Computed values

compound & case & method & remark & result \\
\hline
the gas-phase reaction BH2OCH(CH2N(CH3)2)(CH3) → CH3N(CH3)CH2CHCH2 + BH2OH & - & r²SCAN-D4//PBE0-D3(BJ) & the same calculation in ωB97M-V missed its lab check on main-group barriers & enthalpy of activation at 298 K for a single step 244.4 kJ/mol \\
gas-phase reaction GeBr4 + HF → GeFBr3 + HBr & - & ωB97M(2)//PBE0-D3(BJ) & not checked against measurements; the barrier from the reactants' complex may be much higher & single-step enthalpy barrier at 298 K from separated reactants 125.1 kJ/mol \\
the gas-phase reaction Pt(MeCp)(CH3)3 → Pt(CH3)2 + cyclo[C(CH3)CH(CH3)CHCHCH] & - & ωB97M-V//PBE0-D3(BJ) & this method missed its lab check on main-group barriers & enthalpy of activation at 298 K for a single step 195.4 kJ/mol \\
gas-phase reaction MoO2Br2 + Si(NH2)4 → MoO2(NHSi(NH2)3)Br + HBr & second reactant: a molecular model of an amino group; surface modeled: silicon nitride & PW6B95-D3(BJ)//ωB97X-D3(BJ) & not checked against measurements; the saddle lies below the separated products; another of the model's groups binds in the highest saddle, which may lie too low & enthalpy barrier at 298 K with respect to the free reactants on the singlet potential energy surface -6.6 kJ/mol \\
the gas-phase reaction MoOF4 + Si(OH)2(OSiH3)2 → MoO(OSi(OH)(OSiH3)2)F3 + HF & second reactant: a molecular model of a geminal silanol; surface modeled: silica & ωB97M-V//ωB97X-D3(BJ) (ωB97X-V for some structures) & not checked against measurements & enthalpy barrier at 298 K with respect to the free reactants on the singlet potential energy surface 5.6 kJ/mol \\
gas-phase oxidative addition Ir(EtCp) + CH3OH → IrH(CH3O)(EtCp) & - & PBE0-D3(BJ)//ωB97X-D3(BJ) & the same calculation in ωB97M-V missed its lab check on activation energies; strong spin-orbit coupling is left out & ΔH‡(298 K) relative to separated reactants on the triplet surface -42.8 kJ/mol \\
gas-phase reaction Ag(dmap) + H2O → Ag(OH) + Hdmap & dmap: 1-dimethylamino-2-propoxo & ωB97M-V//PBE0-D3(BJ) & not checked against measurements; the saddle lies below the separated products; the reactants first form a complex; the barrier from the reactants' complex may be much higher & single-step enthalpy barrier at 298 K from separated reactants -63.6 kJ/mol; ΔG^‡ at 298 K, 1 bar for one step, referenced to isolated reactants -16 kJ/mol; ΔG^‡ at 500 K, 1 bar for one step, referenced to isolated reactants 17 kJ/mol; ΔG^‡ at 700 K, 1 bar for one step, referenced to isolated reactants 50 kJ/mol \\
gas-phase formation of SiH(CH$_3$)$_3$ and BH$_2$CH$_3$ from Si(CH$_3$)$_4$ and BH$_3$ via ligand exchange & - & PBE0-D3(BJ)//ωB97X-D3(BJ) & not checked against measurements & enthalpy barrier at 298 K with respect to the free reactants on the singlet potential energy surface 34.2 kJ/mol \\